crystal, symmetry, system, functional, remark, result
Ir(111)-supported Zn2 cluster, -, "most stable configuration found, no reaction with the surface", RPBE, the same calculation in r2SCAN+rVV10 missed its lab check, binding energy per atom against isolated adatoms (positive if bound) -0.01 eV; energy to detach one atom as an isolated adatom -0.01 eV; energy per atom relative to the bulk metal -0.43 eV; binding energy per atom against free atoms (positive if bound) 1.17 eV
aminated monoclinic HfO2(001) with 3.8 × 10¹⁴ cm⁻² bridging NH2 and 3.8 × 10¹⁴ cm⁻² bridging OH, -, "C atom (bonded to O and 2 C, and to N of the surface) of intact adsorbed hexafluoroacetylacetone (enol), surface concentration Γ = 0.95 nm⁻²", PBEsol ΔSCF on r2SCAN+rVV10 geometries, "not checked against measurements; the surface is metastable, as it has a lower form; at best metastable, as a reacted form is lower; a bond of the surface opens", "core-level C 1s binding-energy shift (relative to C bonded to O and 2 C in gaseous Hhfac, 1.23, 1.43 and 1.54 Å from its heavy neighbours) -2.03 eV"
gallium nitride (GaN), P63mc, "B_Ga at an a-type edge threading dislocation, Burgers vector 1/3⟨11-20⟩, line along [0001], glide plane (1-100), core structure: 8 ring, one defect per 10.4 Å of line", dielectric-dependent r2SCAN hybrid on r2SCAN geometries, the same calculation in r2SCAN missed its lab check in Si, "binding energy to the dislocation (positive if they attract, charge 0) 3.99 eV"
HZO (HfZrO4), Pc, "silicon-for-hafnium substitution complexed with a silicon-for-hafnium substitution, polar orthorhombic phase, Hf and Zr in alternate (001) planes, charge +1, spin 1/2, about C1 symmetry, nucleus: Si with 5 O at 1.68 to 1.81 Å, part of the defect, 1.81 Å from the atom with the most spin", HSE06, "a lower, rearranged state exists", net spin on the atom (in its Voronoi cell) -0.014 electrons; net s spin on the atom (in its PAW sphere) -0.004 electrons; net p spin on the atom (in its PAW sphere) -0.008 electrons; net d spin on the atom (in its PAW sphere) -0.003 electrons
indium phosphide (InP), F-43m, "He in an interstitial site at the coherent twin boundary with (111) twin plane, rotational twin, charge state 0", r2SCAN (VASP), -, Bader charge of He (on the lowest site in the fault) -0.1 e; shortest He-In distance (on the lowest site in the fault) 2.746 Å; Bader charge of He (far from the fault) -0.1 e; shortest He-In distance (far from the fault) 2.626 Å; relaxation volume (far from the fault) 3.1 Å³
monoclinic ZrO2, P21/c, "La on Zr's site next to Nb on Zr's site, charge +1, spin 1/2, about C1 symmetry, nucleus: La with 7 O at 2.31 to 2.43 Å, part of the defect, 4.39 Å from the atom with the most spin", PBEsol on HSE06 geometries, "a lower, rearranged state exists", net spin on the atom (in its Voronoi cell) 0.027 electrons
dimolybdenum carbide (Mo2C), Pbcn, "ζ-Fe2N type, a < c < b, shear system (100)[001] with the other five stress components relaxed", r2SCAN, -, strain normal to the plane (at 17.5% shear strain) 3.9 %; strain normal to the plane (at 19.2% shear strain) 4.6 %; strain normal to the plane (at 21% shear strain) 5.2 %
SiH3SiH2 on Ni-terminated δ-Ni2Si(100) (b < a < c setting) with 5.7 CO nm⁻² preadsorbed, -, 1.05 nm² surface supercell, rev-vdW-DF2, "the layer rearranges into a higher form than its reference, and a lower one may exist", shortest bond from adsorbate Si to surface Ni 2.26 Å; longest Si-H bond length within the adsorbate 1.52 Å; Si-Si bond length within the adsorbate 2.66 Å
reaction of aqueous HF with SiH(GeH3)(OH)-H (a cluster model of SiGe) that breaks the Si-H bond, -, "3 additional explicit water molecules, 1 M etchant, associative mechanism", DLPNO-CCSD(T)/CBS//B3LYP-D4 plus ωB97M-V/SMD solvation, this method missed its lab check, "Gibbs energy barrier at 25 °C (largest rise from the reactants or any minimum reached first) 76.4 kJ/mol; log10 of the Eyring rate per bond in s⁻¹ (25 °C, 1 mol/L of etchant) -0.6"
H-Si(110) surface with each top Si atom singly terminated, -, "etch step H2O2(g) → H2O (near the surface, with no covalent bond to it) + O (on the site's own Si and its neighbour Si), with the surface's Si-Si (the named bond) parted (the first reaction of H2O2 near the Si-Si chain bond of (*Si)(*SiH)2SiH), 1.25 nm² supercell", transition-state theory on RPBE//r2SCAN+rVV10, r2SCAN+rVV10 missed its lab check on barriers; another bond may react more easily, "log10 of the rate of crossing the barrier in s⁻¹ (from the gas at 1 Torr, per free site, 25 °C) -11.4; log10 of the rate of crossing the barrier in s⁻¹ (from the gas at 1 Torr, per free site, 250 °C) -5.1; log10 of the rate of crossing the barrier in s⁻¹ (from the gas at 1 Torr, per free site, 600 °C) -1.5"
the reactant complex of the gas-phase protolysis NbF5 + PH3 → Nb(PH2)F4 + HF, -, singlet, ωB97X-D3(BJ), -, Nb-F distance (bond that the reaction breaks) 1.87 Å; Nb-F Mayer bond order (bond that the reaction breaks) 0.93; H-P distance (bond that the reaction breaks) 1.41 Å; H-P Mayer bond order (bond that the reaction breaks) 0.96; Nb-P distance (bond that the reaction forms) 2.75 Å; Nb-P Mayer bond order (bond that the reaction forms) 0.48
atomic Ir adsorbed on Al/Ir-terminated IrAl(110) precovered with 6.8 Al(CH3) per nm², -, 1.02 nm² cell, RPBE//rev-vdW-DF2, "the same calculation in rev-vdW-DF2 missed its lab check on clean surfaces; the layer rearranges into a higher form than its reference, and a lower one may exist", formation energy (against Ir(s)) -0.22 eV; change in adsorption energy from the clean surface (positive if weaker) -1.75 eV
"diamond(100)-(2×1), with one H on each dimer atom", -, "etch step (*C)2(*CH)CH + HCl(g) → (*C)(*CH)CHCl + *CH (HCl breaking the C-C back bond), 1.01 nm² supercell", HSE06-D3(BJ)//r2SCAN+rVV10 with a ωB97M-V cluster correction, not checked against measurements, adsorption energy before reaction (negative if bound) -0.13 eV; reaction energy (from the separated reactants to the product) 3.44 eV
α-cristobalite SiO2(101) with 4.9 single silanols per nm², -, "Al atom (bonded to 3 O, and to O of the surface) of intact adsorbed Al(OEt)3, coverage 0.61 per nm²", PBEsol ΔSCF on r2SCAN+rVV10 geometries, "its lab check passed, but had no case like this; its calibration, in a metal, may not carry over", "core-level Al 2p3/2 binding energy (from the vacuum level of the adsorbate-free surface, calibrated to one measured line) 79.45 eV"
wurtzite-type GaN with zinc substituted on 8.33% and zirconium on 8.33% of the cation sites, -, "(0001) film, in-plane biaxial strain +2%, a single quasi-random Ga40Zn4Zr4N48 configuration, best (lowest) unconstrained path found for reversing P in 48 f.u.", LDA, not checked against measurements, switching barrier 93.8 meV per formula unit
reaction Al(C2H5)2(Cp)* → Al(C2H5)2* + (Cp)* on Al-terminated Ni2Al3(10-11), -, -, optB88-vdW//rev-vdW-DF2, "this method puts whole depositions too far uphill; an adsorbate's ring lies on the surface, and has nearly left its metal", reaction energy (each species adsorbed separately) -0.45 eV